Compound	System	Functional	Remark	Binding energy per pair of adjacent layers [meV/Å^2]
5-layer stack of BN in Ab Bc Cb Ba Ab stacking	stacking sequence read from the bottom up, capital letters denote anions	LDA	not checked against measurements; the LDA lacks long-range dispersion	10.14